First-principles data

zinc-blende silicon carbide, substitutional B impurity at the C site, charge -1, no free-carrier scattering, 1e20 defects/cm³ | r²SCAN + T-matrix and Boltzmann transport (remark: this method missed its lab check on dopants that give free carriers; the defect's scattering is probably a little low; the change in the bonds probably reaches beyond the atoms calculated) | average phonon-defect relaxation rate 1/τ at 2 THz, force-constant change only 0.012 ns⁻¹ | average phonon-defect relaxation rate 1/τ at 3 THz, force-constant change only 0.061 ns⁻¹ | average phonon-defect relaxation rate 1/τ at 4 THz, force-constant change only 0.21 ns⁻¹ | average phonon-defect relaxation rate 1/τ at 6 THz, force-constant change only 1.4 ns⁻¹ | average phonon-defect relaxation rate 1/τ at 8 THz, force-constant change only 8.7 ns⁻¹ | average phonon-defect relaxation rate 1/τ at 12 THz, force-constant change only 20 ns⁻¹